{"formula": "reaction Ni(EtCp)2(g) + 14 H2O2(g) → Ni(s) + 14 CO2(g) + 23 H2(g)", "xc": "ωB97M(2) with measured sublimation enthalpies", "remark": "the same calculation in ωB97M-V missed its lab check", "ΔH(298 K) of reaction [eV]": -39.01}
{"formula": "reaction TiCpCl3(g) + 7/6 Si3H8(g) → TiSi2(s) + 3/2 SiCl2(g) + 5/2 C2H2(g) + 14/3 H2(g)", "xc": "ωB97M-V with measured sublimation enthalpies and rev-vdW-DF2's formation energy of the solid", "remark": "this method missed its lab check", "ΔH(298 K) of reaction [eV]": 6.12}
{"formula": "reaction Sc(Me-amd)Cp2(g) + SiH4(g) → ScSi(s) + 5/2 CpH(g) + 3/2 HCN(g) + 13/4 H2(g) + 1/4 N2(g)", "case": "Me-amd: N,N'-dimethylacetamidinate", "xc": "CCSD(T) with measured sublimation enthalpies and rev-vdW-DF2's formation energy of the solid", "ΔH(298 K) of reaction [eV]": 5.15}
{"formula": "the reaction 1/3 [CuCl]3(g) + 1/2 CH3CH2OH(g) → Cu(s) + 1/2 CH3CHO(g) + HCl(g)", "xc": "ωB97M(2) with measured sublimation enthalpies", "remark": "the same calculation in ωB97M-V missed its lab check", "ΔH(298 K) of reaction [eV]": 0.48}
{"formula": "reaction consuming 5 Mo(CO)₆(g) and 3 SiH₃CH₃(g) and releasing 30 CO(g), 3 H₂(g) and 3 CH₄(g) per Mo₅Si₃(s) formed", "xc": "ωB97M-V with measured sublimation enthalpies and rev-vdW-DF2's formation energy of the solid", "remark": "this method missed its lab check", "ΔH(298 K) of reaction [eV]": 6.73}